DFT results

Within GGA-PBE, SrAu (space group Cmcm, #63) (no spin) is found to have a crystal density of 7.83 g/cm³, a cohesive energy of the solid of 3.11 eV atom⁻¹ and a N(EF) of 0.64 per eV per atom.